Calculated properties

| crystal | symmetry | system | theory | remark | magnetic moment [μ_B/atom] |
|---|---|---|---|---|---|
| Ti$_3$Au$_5$(110) slab | P4/mmm, No. 123 | 7.2 Å thin film | HISS | - | 0.63 |
| ScMnGe(001) slab | I4/mmm, No. 139 | 13.4 Å thin film | mBEEF | - | 0.57 |
| iron monoboride(100) slab | Cmcm, No. 63 | 8.5 Å thin film | DFT-HSE06 | - | 1.15 |
| CoPt$_2$Ni$_3$(010) slab | Cm, No. 8 | 6.6 Å thin film | HISS | - | 1.03 |
| NiF3 | R-3 | (11-20) surface, 4.8 Å film | DFT-r2SCAN | - | 0.25 |
| CaLaCo$_4$P$_4$ | P4/mmm, No. 123 | - | HSEsol | - | 0.35 |
| Ni7Zn3 | C2/m | (010) surface, 7.2 Å film | DFT-PBEsol | - | 0.19 |
| LiVF4 | Cmmm | - | PBEsol+SOC | - | 0.33 |
| potassium manganese hydride K2MnH6 | Fm-3m | (110) face, 11.4 Å film | DFT-PBEsol | - | 0.33 |
| ZrNb$_2$Mo$_2$ | - | (001) surface slab, thickness t ≈ 9 Å (ordered-cell indices), Cr substitution at the outermost Mo sites | DFT-r2SCAN | - | 0.49 |
| Mo$_2$Co$_3$Rh$_3$ | Pm, No. 6 | - | DFT-r2SCAN | - | 0.38 |
| Ba$_2$PoMnO$_6$ | Fm$\bar{3}$m, No. 225 | - | DFT-r2SCAN | not the ground state | 0.30 |
| BaMn$_2$Ge$_2$(101) slab | I4/mmm, No. 139 | 3.8 Å thin film | HISS | - | 1.60 |
| MnGaGe(001) slab | I4/mmm, No. 139 | 23.0 Å thin film | DFT-r2SCAN | - | 1.08 |
| Ti$_3$Co$_8$Al | Pmmm, No. 47 | - | SOGGA | - | 0.10 |
| CuFeSb(11$\bar{2}$0) slab | R3m, No. 160 | 8.1 Å thin film | DFT-HSE06 | - | 1.09 |
| Tl2MnCl2Br4 | I4/mmm | (101) surface, 22.8 Å film | DFT-PBEsol | - | 0.33 |
| MnFe$_3$PtPd | - | (110) surface slab, thickness ≈ 8 Å, indices referred to the ordered cell | HSE12 | - | 2.41 |
| monoclinic FeAsO4 | P21/c | (001) surface, 11.0 Å film | HISS | not the ground state | 0.72 |
| Ni$_8$N(111) slab | Fm$\bar{3}$m, No. 225 | 8.2 Å thin film | r2SCAN+rVV10 | - | 0.51 |
| Pt$_2$CoPdNi$_{12}$ | Fmm2, No. 42 | - | DFT-r2SCAN | - | 0.75 |
| Mn$_5$Ga$_6$(001) slab | Immm, No. 71 | 17.7 Å thin film | EV93 | - | 1.37 |
| CrRh$_2$Te$_4$(110) slab | C2/m, No. 12 | 7.5 Å thin film | DFT-HSE06 | - | 0.57 |
| Rb$_2$NiCl$_5$(100) slab | I4mm, No. 107 | 14.1 Å thin film | DFT (LDA) | - | 0.12 |